Calculated properties

## SrZn2AlGe [I4mm]
DFT (r2SCAN) results
main component Vzz of the EFG tensor at Sr: 2.07 ×10²¹ V/m²
EFG asymmetry parameter η at the Sr site: 0.00
Sr quadrupolar coupling constant CQ (absolute value): 15.3 MHz
highest Sr NQR frequency: 2.55 MHz
main component Vzz of the EFG tensor at Zn: -3.64 ×10²¹ V/m²
EFG asymmetry parameter η at the Zn site: 0.06

## RuRh5B4 [C2/m]
DFT (r2SCAN) results
main component Vzz of the EFG tensor at Ru: -8.98 ×10²¹ V/m²
EFG asymmetry parameter η at the Ru site: 0.06
Ru quadrupolar coupling constant CQ (absolute value): 99.9 MHz
highest Ru NQR frequency: 30.0 MHz

## K2Ga2As2O7 [P-3m1]
DFT (r2SCAN) results
main component Vzz of the EFG tensor at K: 1.09 ×10²¹ V/m²
EFG asymmetry parameter η at the K site: 0.00
K quadrupolar coupling constant CQ (absolute value): 1.58 MHz
highest K NQR frequency: 0.792 MHz
main component Vzz of the EFG tensor at Ga: -3.46 ×10²¹ V/m²
EFG asymmetry parameter η at the Ga site: 0.00

## CsEr6CI12 [R-3]
r²SCAN+rVV10 results
main component Vzz of the EFG tensor at Cs: -1.11 ×10²¹ V/m²
EFG asymmetry parameter η at the Cs site: 0.00
Cs quadrupolar coupling constant CQ (absolute value): 0.092 MHz
highest Cs NQR frequency: 0.020 MHz
main component Vzz of the EFG tensor at C: 0.106 ×10²¹ V/m²
EFG asymmetry parameter η at the C site: 0.00

## NbC2H6SeCl5 [Cmc21]
r²SCAN+rVV10 results
main component Vzz of the EFG tensor at Nb: 5.90 ×10²¹ V/m²
EFG asymmetry parameter η at the Nb site: 0.10
Nb quadrupolar coupling constant CQ (absolute value): 45.6 MHz
highest Nb NQR frequency: 7.60 MHz
main component Vzz of the EFG tensor at C: 3.33 ×10²¹ V/m²
EFG asymmetry parameter η at the C site: 0.02

## Rb2SeOF4 [Cmcm]
DFT (r2SCAN) results
main component Vzz of the EFG tensor at Se: -51.6 ×10²¹ V/m²
EFG asymmetry parameter η at the Se site: 0.01
main component Vzz of the EFG tensor at O: 14.6 ×10²¹ V/m²
EFG asymmetry parameter η at the O site: 0.04
O quadrupolar coupling constant CQ (absolute value): 9.04 MHz
highest O NQR frequency: 2.71 MHz

## NiAs-type ScTe [P63/mmc]
r²SCAN+rVV10 results
main component Vzz of the EFG tensor at Sc: -2.93 ×10²¹ V/m²
EFG asymmetry parameter η at the Sc site: 0.00
Sc quadrupolar coupling constant CQ (absolute value): 15.6 MHz
highest Sc NQR frequency: 3.34 MHz
main component Vzz of the EFG tensor at Te: 2.91 ×10²¹ V/m²
EFG asymmetry parameter η at the Te site: 0.00

## Sr2Pd3GaSi4 [P-4m2]
DFT (r2SCAN) results
main component Vzz of the EFG tensor at Sr: 2.98 ×10²¹ V/m²
EFG asymmetry parameter η at the Sr site: 0.67
Sr quadrupolar coupling constant CQ (absolute value): 21.9 MHz
highest Sr NQR frequency: 3.52 MHz
main component Vzz of the EFG tensor at Ga: -4.60 ×10²¹ V/m²
EFG asymmetry parameter η at the Ga site: 0.00

## AuSn [Fddd]
DFT (r2SCAN) results
main component Vzz of the EFG tensor at Sn: 5.40 ×10²¹ V/m²
EFG asymmetry parameter η at the Sn site: 0.52

## ScFeRh4Ga2 [P4/mmm]
DFT (r2SCAN) results
main component Vzz of the EFG tensor at Rh: 1.80 ×10²¹ V/m²
EFG asymmetry parameter η at the Rh site: 0.39

## TbGa3(BO3)4 [R32]
DFT (r2SCAN) results
main component Vzz of the EFG tensor at Ga: -1.23 ×10²¹ V/m²
EFG asymmetry parameter η at the Ga site: 0.07
Ga quadrupolar coupling constant CQ (absolute value): 5.10 MHz
highest Ga NQR frequency: 2.55 MHz

## CoCr(PO4)2 [P21/m]
r²SCAN+U results
main component Vzz of the EFG tensor at Co: 9.74 ×10²¹ V/m²
EFG asymmetry parameter η at the Co site: 0.15
Co quadrupolar coupling constant CQ (absolute value): 98.9 MHz
highest Co NQR frequency: 21.1 MHz
main component Vzz of the EFG tensor at Cr: -3.98 ×10²¹ V/m²
EFG asymmetry parameter η at the Cr site: 0.25

## YAl2Ge [P4/mmm]
DFT (r2SCAN) results
main component Vzz of the EFG tensor at Y: 2.01 ×10²¹ V/m²
EFG asymmetry parameter η at the Y site: 0.00
main component Vzz of the EFG tensor at Al: -1.76 ×10²¹ V/m²
EFG asymmetry parameter η at the Al site: 0.76
Al quadrupolar coupling constant CQ (absolute value): 6.25 MHz
highest Al NQR frequency: 1.72 MHz

## FeRuSi2 [P4/mmm]
DFT (r2SCAN) results
main component Vzz of the EFG tensor at Fe: -2.59 ×10²¹ V/m²
EFG asymmetry parameter η at the Fe site: 0.73
main component Vzz of the EFG tensor at Ru: -2.67 ×10²¹ V/m²
EFG asymmetry parameter η at the Ru site: 0.65
Ru quadrupolar coupling constant CQ (absolute value): 29.7 MHz
highest Ru NQR frequency: 8.32 MHz

## TlCrI4 [C2/c]
r²SCAN+U+rVV10 results
main component Vzz of the EFG tensor at Tl: -14.0 ×10²¹ V/m²
EFG asymmetry parameter η at the Tl site: 0.40
main component Vzz of the EFG tensor at Cr: 1.39 ×10²¹ V/m²
EFG asymmetry parameter η at the Cr site: 0.09
Cr quadrupolar coupling constant CQ (absolute value): 5.05 MHz
highest Cr NQR frequency: 2.53 MHz

## YZrPb [P4/nmm]
DFT (r2SCAN) results
main component Vzz of the EFG tensor at Pb: 1.11 ×10²¹ V/m²
EFG asymmetry parameter η at the Pb site: 0.51

## WNi6Zn [P4/mmm]
DFT (r2SCAN) results
main component Vzz of the EFG tensor at W: 3.62 ×10²¹ V/m²
EFG asymmetry parameter η at the W site: 0.00
main component Vzz of the EFG tensor at Zn: 0.78 ×10²¹ V/m²
EFG asymmetry parameter η at the Zn site: 0.00
Zn quadrupolar coupling constant CQ (absolute value): 2.30 MHz
highest Zn NQR frequency: 0.689 MHz

## C8H24AlGe2P [P-1]
r²SCAN+rVV10 results
main component Vzz of the EFG tensor at Al: -5.75 ×10²¹ V/m²
EFG asymmetry parameter η at the Al site: 0.71
Al quadrupolar coupling constant CQ (absolute value): 20.4 MHz
highest Al NQR frequency: 5.66 MHz
main component Vzz of the EFG tensor at P: -5.84 ×10²¹ V/m²
EFG asymmetry parameter η at the P site: 0.74

## KNa2AuS2 [Pnnm]
r²SCAN+rVV10 results
main component Vzz of the EFG tensor at K: 0.64 ×10²¹ V/m²
EFG asymmetry parameter η at the K site: 0.42
K quadrupolar coupling constant CQ (absolute value): 0.935 MHz
highest K NQR frequency: 0.481 MHz
main component Vzz of the EFG tensor at Na: -0.69 ×10²¹ V/m²
EFG asymmetry parameter η at the Na site: 0.55

## W4Ir5Ga [P4/mmm]
DFT (r2SCAN) results
main component Vzz of the EFG tensor at Ga: -2.81 ×10²¹ V/m²
EFG asymmetry parameter η at the Ga site: 0.00
Ga quadrupolar coupling constant CQ (absolute value): 11.6 MHz
highest Ga NQR frequency: 5.82 MHz

## RbNaPoCl6 [P312]
r²SCAN+rVV10 results
main component Vzz of the EFG tensor at Rb: -0.91 ×10²¹ V/m²
EFG asymmetry parameter η at the Rb site: 0.00
Rb quadrupolar coupling constant CQ (absolute value): 2.93 MHz
highest Rb NQR frequency: 1.46 MHz
main component Vzz of the EFG tensor at Na: 0.165 ×10²¹ V/m²
EFG asymmetry parameter η at the Na site: 0.00

## RbNiPS4 [I4/mcm]
r²SCAN+rVV10 results
main component Vzz of the EFG tensor at Rb: 3.08 ×10²¹ V/m²
EFG asymmetry parameter η at the Rb site: 0.00
Rb quadrupolar coupling constant CQ (absolute value): 9.93 MHz
highest Rb NQR frequency: 4.97 MHz
main component Vzz of the EFG tensor at Ni: -19.3 ×10²¹ V/m²
EFG asymmetry parameter η at the Ni site: 0.05

## Gd2Sc2Ga2O [I4/mmm]
DFT (r2SCAN) results
main component Vzz of the EFG tensor at O: 2.54 ×10²¹ V/m²
EFG asymmetry parameter η at the O site: 0.00
O quadrupolar coupling constant CQ (absolute value): 1.57 MHz
highest O NQR frequency: 0.472 MHz

## NiAs-type CrTe
DFT (r2SCAN) results
main component Vzz of the EFG tensor at Cr: -0.15 ×10²¹ V/m²
EFG asymmetry parameter η at the Cr site: 0.00
Cr quadrupolar coupling constant CQ (absolute value): 0.559 MHz
highest Cr NQR frequency: 0.279 MHz
main component Vzz of the EFG tensor at Te: -3.18 ×10²¹ V/m²
EFG asymmetry parameter η at the Te site: 0.00